DFT results

* Zr3TiO8 in P-43m, +1.2% biaxial strain in the (001) plane: DFT-PBEsol (remark: doubtful) hole mass (harmonic mean over directions) 2.553 m_e
* IrSbP in No. 14, ε_biax = +1.6% in the (001) plane: TASK (remark: doubtful) hole mass (harmonic mean over directions) 0.295 m_e
* CsLaSeTe in No. 160: TPSS hole mass (harmonic mean over directions) 0.591 m_e
* MgZn5O6 in C222, +1.6% biaxial strain in the (010) plane: vdW-DF-cx hole mass (harmonic mean over directions) 0.580 m_e